[transition-state theory on ωB97M-V with Lindemann falloff] gas-phase reaction AlH2I → AlH + HI (remark: this method missed its lab check on main-group rates): log10 of the rate constant in s⁻¹ (300 °C, in 100 Pa of N2) = -12.3
[r2SCAN+rVV10] ZrCl4 on the bare AlN(10-10) surface, non-dissociative adsorption, θ = 1.08 nm⁻² (remark: not checked against measurements): adsorption energy (negative if bound) = -5.33 eV
[RPBE ΔSCF on r2SCAN+rVV10 geometries] (111) surface of TiN with a full oxygen overlayer where the next nitrogen layer would lie and hydrogen on every third oxygen atom, C atom (in C6H19N2Si, which has no bond to the surface; bonded to 3 H and N; C-N 1.49 Å; one of 3 alike) of reacted SiMe2(NMe2)2 (turned into C6H19N2Si (with H from the slab, with no bond to the surface)), surface coverage 1.08 nm⁻² (remark: its lab check passed, but had no case like this; an idealized termination; other products may be lower; the hole is probably overscreened in this small cell; a charge-transfer final state, so the main line may lie higher): core-level C 1s binding energy (from the Fermi level, calibrated to one measured line) = 287.40 eV
[HISS] interstitial O in a non-crystalline In-Ga-Zn mixed oxide (In:Ga:Zn = 1:2:1 by moles of metal), at a site where it rests at charge 0 as a peroxide ion, with O bonded to Zn at 2.08 Å, Ga at 2.17 Å, In at 2.22 Å, and O bonded to Ga at 2.12 Å, In at 2.18 Å (remark: a learned potential made the glass; not checked against measurements, and a related check on crystals missed; a single hole may be bound too weakly; one site in one model; a lower form of another sort isn't counted): transition level below conduction band (0/-1) = 0.93 eV, transition level below conduction band (-1/-2) = 2.39 eV, transition level above valence band (0/-1) = 2.57 eV, transition level above valence band (-1/-2) = 1.11 eV
[r2SCAN+rVV10] Zr-doped CaTiO3 perovskite (1 Zr replacing Ti per 8 f.u.), stress-free, space group P1, pseudocubic axes a ≤ b ≤ c (remark: this method missed its lab check; the cell is polar, so this may be a frozen ferroelectric's response): soft-mode frequency along a = 84 cm-1, soft-mode frequency along b = 87 cm-1, soft-mode frequency along c = 84 cm-1, soft-mode share of the ionic permittivity along a = 0.14, soft-mode share of the ionic permittivity along b = 0.30, soft-mode share of the ionic permittivity along c = 0.26
[HSE06 hybrid DFT] indium arsenide InAs, Zr_In defect, each chemical potential set to the energy per atom of the pure element (remark: a hybrid suits this metal reservoir poorly; not checked against measurements): formation energy with Fermi level in mid gap = -0.57 eV, most stable charge with Fermi level in mid gap = 1 e, formation energy with Fermi level at valence band top (charge +1) = -0.78 eV
[rev-vdW-DF2//r2SCAN+rVV10] Ir(111) with a single adatom, reaction IrCl2(PMe3)2* → IrCl2(PMe3)2(g) at the added Ir atom (originally bonded to 3 Ir), 1.59 nm² supercell (remark: not checked against measurements; a state may be metastable): desorption energy of the etch product = 4.07 eV
[GGA-PBEsol] antipolar orthorhombic ZrO2 (space group Pbca) in which gadolinium and silicon substitute for 12.5% and 6.25% of the cations, respectively, and 3.12% of the oxygen sites are left empty to compensate, stress-free, Zr26Gd4Si2O62 SQS supercell, one configuration (remark: not checked against measurements): shortest edge of the pseudocubic cell = 5.070 Å, middle edge of the pseudocubic cell = 5.121 Å, longest edge of the pseudocubic cell = 5.251 Å
[HSE06 on r2SCAN geometries] amorphous Ga-Zn-O with Ga:Zn = 1:1, Zn atom (bonded to 4 O at 1.96 to 2.10 Å), melt-quench model no. 2, without defects (remark: such values missed their lab check; a learned potential made the glass): quadrupole coupling C_Q of ⁶⁷Zn = 16.0 MHz
[LAK on r2SCAN geometries] amorphous In-Zn oxide (In:Zn = 5:1), O atom (bonded to 3 In and 1 Zn; 3.89 Å from the defect) at interstitial H (charge -1; as a hydroxyl; nearest metals In at 2.6 Å, In at 2.7 Å, In at 2.8 Å, In at 2.9 Å and In at 2.9 Å) (remark: such values missed their lab check; a learned potential made the glass; it may ionize in a larger cell; metals trap two of the electrons, and in HSE06 such forms are almost never as stable as charge +1; includes a lasting rearrangement of the glass): quadrupole coupling C_Q of ¹⁷O = -2.80 MHz
[r2SCAN+rVV10//rev-vdW-DF2] Cl/MoSi2(110) (atomic adlayer, tetragonal substrate, Mo/Si termination), supercell area of 1.25 nm² (remark: not checked against measurements): mean formation energy per adsorbate (10.4 per nm², against Cl2(g)) = -1.81 eV, mean formation energy per adsorbate (11.2 per nm², against Cl2(g)) = -1.67 eV
[r2SCAN meta-GGA] S substituting for Cu at the metastable form of the coincidence interface of Al-terminated θ-CuAl2(001) with N-terminated WC-type TaN(0001), substituting on the most compressed Cu site, one solute atom per 1.08 nm², matched at 3:15 surface cells, rotated by 15°, TaN strained by 0.1% and -3.7% (remark: not checked against measurements; an idealized interface, with no sites tried inside the TaN; the clean interface may be only metastable; a lower structure may exist; the solute relaxes over 1 Å off that site): segregation energy from a substitutional site in bulk CuAl2 (negative if bound) = -1.04 eV
[LAK ΔSCF on r2SCAN geometries] amorphous oxide with a metal composition of In:Ga:Zn = 10:1:1, O atom (of a hydroxyl; neighbours Zn at 2.12 Å (which has 4 O), In at 2.19 Å (5 O), In at 2.20 Å (6 O); H at 0.982 Å; 0.98 Å from the defect) at interstitial H (charge +1; as a hydroxyl; nearest metals In at 2.5 Å, In at 2.6 Å, Zn at 2.8 Å, In at 3.1 Å and Ga at 3.3 Å) (remark: a learned potential made the glass; without the cell's charged background, about 0.2 eV higher per unit of positive charge): core-level O 1s binding-energy shift (relative to its element's mean in the defect-free film) = 2.36 eV
[rev-vdW-DF2] an adlayer of Me-amd on Ru(10-15), 1.35 nm² cell, Me-amd: N,N'-dimethylacetamidinate: work function (0.7 per nm²) = 4.03 eV, mean Bader charge per adsorbate (0.7 per nm²) = -0.33 e, work function (1.5 per nm²) = 3.51 eV, mean Bader charge per adsorbate (1.5 per nm²) = -0.37 e, work function (2.2 per nm²) = 2.76 eV, mean Bader charge per adsorbate (2.2 per nm²) = -0.45 e
[r2SCAN meta-GGA] Si, N_Si defect, ground-state configuration in each charge state: isotropic principal value of the elastic dipole (positive if it expands the crystal) (charge +1, Fermi level at the valence band top) = -15.4 eV
[HSE06 on r2SCAN+rVV10 geometries] tetragonal (P42/nmc) ZrO2, clamped to the polar phase's (001) plane at +1% biaxial strain, in its own lowest orientation (remark: not checked against measurements): highest filled level relative to the polar Pca21 film's (aligned at the anions) = -0.17 eV, lowest empty level relative to the polar Pca21 film's (aligned at the anions) = 0.05 eV
[r2SCAN+rVV10] wurtzite ZnO with Li on 4.17% of the cation sites and Ga on 4.17% of the cation sites, stress-free, one quasi-random Zn44Li2Ga2O48 cell: density = 5.650 g/cm³, effective polar phonon frequency (perpendicular to c) = 404 cm-1, effective polar phonon frequency (along c) = 381 cm-1
[ωB97M-V/SMD//B3LYP-D4] seventh transition state in the aqueous cleavage of the Si-N bond of Si(NH2)2F-NHSiH3 (a cluster model of silicon nitride) by water (helped by HF), 3 further explicit waters, etchant at 1 mol/L, associative path; at this point: Si-N breaks: Si-N Wiberg bond order (bond to the leaving group) = 0.10, intrinsic atomic orbital charge on the central Si = 1.88 e, intrinsic atomic orbital charge on the leaving N = -1.00 e
[RPBE on rescaled r2SCAN geometries] Mo [Im-3m], free-standing 1.12 nm thick (110) film, 5 atomic layers, with 7.1 N atoms/nm² adsorbed in an ordered layer on the top face, 300 K, current along [001] (remark: not checked against measurements): ballistic conductance per width (Fermi level shifted by -0.2 eV) = 14.1 G₀/nm, ballistic conductance per width (Fermi level shifted by -0.1 eV) = 14.0 G₀/nm, ballistic conductance per width (Fermi level shifted by +0.1 eV) = 11.4 G₀/nm, ballistic conductance per width (Fermi level shifted by +0.2 eV) = 12.6 G₀/nm
[ωB97M-V//ωB97X-D3(BJ)] gas-phase dissociation Al(C5Me5)Me2⁻ (rearranged) → AlMe2⁻ + C5Me5 (remark: not checked against measurements; the ion is at best metastable): dissociation energy at 0 K = 2.12 eV
[CCSD(T)//ωB97X-D3(BJ)] the gas-phase dissociative electron attachment e⁻ + nPrCOOH → CH3CH2CH2CO2 + H⁻, parent molecule: butyric acid (remark: not checked against measurements): thermochemical threshold energy at 0 K = 3.96 eV
[ωB97M-V//ωB97X-D3(BJ)] gaseous MnI(CO)4, name: tetracarbonyliodomanganese: root-mean-square radius of the extra electron's orbital in the relaxed anion = 1.8 Å
[CCSD(T)//ωB97X-D3(BJ)] gaseous As(tBu)Cl2, name: (tert-butyl)dichloroarsine: vertical ionization energy = 9.40 eV
[r2SCAN+rVV10] amorphous HfO2 film surface carrying 6.7 fluorine atoms per nm², etch step HCl(g) → Cl (on 1 Hf) + H (on 1 O) (HCl splitting its H-Cl bond, starting over Hf and O), 1.19 nm² supercell (remark: not checked against measurements; one patch of a glass that a learned potential made; the surface is metastable, as it has a lower form): adsorption energy before reaction (negative if bound) = -0.56 eV, reaction energy (from the separated reactants to the product) = -1.09 eV
[r2SCAN+rVV10] amorphous SiO2 with 4.1 OH per nm², Mo(CO)6 adsorbed on a full inhibitor layer of trimethoxy(phenyl)silane (bound by SiPh(OMe)3 + H* → SiC8H11O2* + CH4O; 2.1 per nm²), less one molecule per cell,, 1.45 nm² cell (remark: not checked against measurements; one patch of a glass that a learned potential made; the reference layer relaxed to a lower form; the slab has a lower form): molecular adsorption energy (negative if bound) = -0.74 eV
[r2SCAN meta-GGA] interstitial O in a non-crystalline In-Ga-Zn mixed oxide (In:Ga:Zn = 3:1:1 by moles of metal), peroxide site, bond lengths at q = 0: O–In 2.11 and 2.11 Å on one end, O–Zn 2.06 Å and O–In 2.15 Å on the other, E_F = E_C, μ_O = ½E(O2) (remark: a learned potential made the glass; not checked against measurements, and a related check on crystals missed; one site in one model): formation energy (charge 0) = 0.65 eV, formation energy (charge -2) = -0.76 eV
[r2SCAN-D4//ωB97X-D3(BJ)] pre-reactive complex for the protonolysis reaction ZrF4 + CH3OH → Zr(CH3O)F3 + HF in the gas phase, spin singlet (remark: not checked against measurements): enthalpy at 298 K relative to the separated reactants = -80.0 kJ/mol
[r2SCAN meta-GGA] Si segregated at the Σ5 (310)[001] symmetric tilt grain boundary in fcc Rh, substitutional at the most compressed Rh site, one solute per 0.91 nm² (remark: this method missed its lab check): segregation energy from a substitutional site in bulk Rh (negative if bound) = -0.09 eV
[BEEF-vdW on rev-vdW-DF2 geometries] bare (10-10) surface of GaN, ordered monolayer of the thiol C8H18S (R-SH → RS* + H*, R = octyl, H* on a surface anion), surface density 3.04 molecules per nm², 1 in each cell (remark: not checked against measurements): reaction energy per molecule (from the uncoated surface and the gas, negative if favourable) = -2.94 eV
[r2SCAN meta-GGA] hexagonal Zr-Ru compound ZrRu2 [P63/mmc], r2SCAN-optimized geometry: mean Fermi velocity = 2.53 ×10⁵ m/s
[HSE06 on r2SCAN+rVV10 geometries] parallel-stacked bilayer H-MoTe2 (AbA BcB), under -4% biaxial strain, stacking listed bottom to top, anions in uppercase (remark: not checked against measurements): calculated band gap = 1.29 eV
[scalar-relativistic r2SCAN] neutral Tc atom interacting with a neutral Cs atom in vacuum, Cs → Tc (at rest), vs. E_lab, classical scattering on the repulsive part of V(r), lowest state found (remark: not checked against measurements): nuclear stopping cross section (at 236 eV) = 635 eV Å², nuclear stopping cross section (at 707 eV) = 1230 eV Å², nuclear stopping cross section (at 2357 eV) = 2270 eV Å², nuclear stopping cross section (at 7072 eV) = 3690 eV Å²